Computed values

transition-state theory on r²SCAN+rVV10 gives the reaction [CHO2]* + Hf(NMe2)4 → NMe2* + [CHO2]Hf(NMe2)3* (Hf(NMe2)4 = tetrakis(dimethylamido)hafnium) at a full inhibitor layer of HCOOH (bound by HCOOH → CHO2* + ½ H2; 7.4 per nm²), less one molecule per cell, on clean W(110) surface (in-plane cell area 1.48 nm², pressure of the gas 10 Pa) (remark: not checked against measurements; an unconfirmed saddle; with estimated vibrations) a log10 A (s⁻¹), reaction from the adsorbed state, 250 °C of 8.5 and a log10 of the forward rate constant from the adsorbed state (s⁻¹) at 250 °C of -8.0.